Calculated properties

crystal & symmetry & method & shortest distance from Nb to another atom [Å] \\
\hline
Nb$_2$MgO$_6$ & #14 & r²SCAN & 1.866 \\